Within DFT-HSE06, P substituting for Te (next to 4 Hg) in Hg3ZnSeTe3 in R3m (1 in 12) is found to have a calculated gap between filled and empty levels of 0.000 eV. Co at the Au position (CoAu) (site 1 of 2) in KAuCl4 in P21/c (1 in 4) was studied in DFT-r2SCAN, where its calculated gap between filled and empty levels equals 1.182 eV. Zn substituting for Ga in ZrAuGa in Pnma (1 in 8) was studied in DFT-HSE06 (remark: doubtful: the cell isn't fully relaxed), where its calculated gap between filled and empty levels equals 0.000 eV. A neutral Ge-on-Se antisite (GeSe) in Cu2GeSeTe2 in Cmc21 (36-atom cell) was studied in DFT-r2SCAN, where its calculated gap between filled and empty levels equals 0.000 eV. A neutral Ta vacancy (site 3 of 4) in Ta4NbV3C4 in P3m1 (48-atom cell) was studied in DFT-HSE06, where its calculated gap between filled and empty levels equals 0.000 eV. Within DFT-HSE06, Sn at the As position (SnAs) (site 6 of 6) in ordered In0.5Ga0.5P0.25As0.75 in Pm (1 in 12) is found to have a calculated gap between filled and empty levels of 0.000 eV. Within HSEsol, Rh at the Ti position (RhTi) in Ti3InN in Pm-3m (1 in 24) (remark: doubtful: the moment doesn't fit the electron count, so bands are partly filled on this k-mesh) is found to have a calculated gap between filled and empty levels of 0.000 eV, a net spin moment of the cell of 3.5 μB and a largest spin moment on one atom of 0.812 μB. Ag substituting for Mo in Mo3Se4 in R-3 (1 in 12) was studied in DFT-HSE06, where its calculated gap between filled and empty levels equals 0.000 eV. Within DFT-PBEsol, Ti at the Zn position (TiZn) in Cu2ZnSnS4 in I-4 (1 in 5) is found to have a calculated gap between filled and empty levels of 0.000 eV. Within WC, HgZn3Se3Te in Pm is found to have a calculated gap between filled and empty levels of 0.043 eV. Within DFT-HSE06, a neutral Al self-interstitial (Al_i) in Al2SnWO8 in Cm (36-atom cell) is found to have a calculated gap between filled and empty levels of 1.172 eV, a net spin moment of the cell of 1 μB and a largest spin moment on one atom of 0.260 μB. Ta at the Hg position (TaHg) in zinc-blende HgSe in F-43m (1 in 16) was studied in DFT-HSE06 (remark: doubtful: the moment doesn't fit the electron count, so bands are partly filled on this k-mesh), where its calculated gap between filled and empty levels equals 0.000 eV, its net spin moment of the cell equals 2.75 μB and its largest spin moment on one atom equals 1.096 μB. Within DFT-r2SCAN, a neutral Al monovacancy (VAl) (site 2 of 3) in ordered In0.5Al1.5BP3 in P3m1 (36-atom cell) is found to have a calculated gap between filled and empty levels of 0.000 eV. Within DFT-PBEsol, S at the P position (SP) in CoPSe in P21/c (1 in 8) is found to have a calculated gap between filled and empty levels of 0.000 eV. Ti substituting for Mg in MgSiO3 post-perovskite in Cmcm (1 in 10) was studied in DD-r2SCANH, where its calculated gap between filled and empty levels equals 4.696 eV, its net spin moment of the cell equals 2 μB and its largest spin moment on one atom equals 1.462 μB. Cr at the Mn position (CrMn) in MnPtSe4 in C2/m (1 in 6) was studied in DFT-HSE06 (remark: not the ground state; doubtful: the moment doesn't fit the electron count, so bands are partly filled on this k-mesh), where its calculated gap between filled and empty levels equals 0.000 eV, its net spin moment of the cell equals 17.75 μB and its largest spin moment on one atom equals 3.788 μB.